Simulation summary

Ba2MgC6O6N6 (#148)
functional: DFT (r2SCAN)
c_v at 298 K: 0.518 J/g·K

La3MoO7 (P212121)
functional: r2SCAN+U
c_v at 298 K: 0.361 J/g·K

C4H6O6Zn (#14)
functional: r2SCAN+rVV10
c_v at 298 K: 0.899 J/g·K

C12H12Ag2N8Zn (P-421c)
functional: r2SCAN+rVV10
c_v at 298 K: 0.643 J/g·K

ReO3F (P2/c)
functional: r2SCAN+rVV10
c_v at 298 K: 0.355 J/g·K

Mg2MnO4 (#91)
functional: r2SCAN+U
c_v at 298 K: 0.735 J/g·K

PdB2O4 (#122)
functional: DFT (r2SCAN)
c_v at 298 K: 0.475 J/g·K

CsVO3 (Pbcm)
functional: DFT (r2SCAN)
c_v at 298 K: 0.415 J/g·K

Ba2BeP2 (#72)
functional: r2SCAN+rVV10
c_v at 298 K: 0.327 J/g·K

MgAuF5 (#2)
functional: DFT (r2SCAN)
c_v at 298 K: 0.452 J/g·K

ZnAl4S7 (#31)
functional: r2SCAN+rVV10
c_v at 298 K: 0.634 J/g·K

Ga3O3(PO4) (#160)
functional: DFT (r2SCAN)
c_v at 298 K: 0.531 J/g·K

Na6CoS4 (#186)
functional: DFT (r2SCAN)
c_v at 298 K: 0.789 J/g·K

CaBi2F12 (P-1)
functional: r2SCAN+rVV10
c_v at 298 K: 0.460 J/g·K

CaCu2S2 (#164)
functional: DFT (r2SCAN)
c_v at 298 K: 0.502 J/g·K

YIn(BO3)2 (#148)
functional: DFT (r2SCAN)
c_v at 298 K: 0.499 J/g·K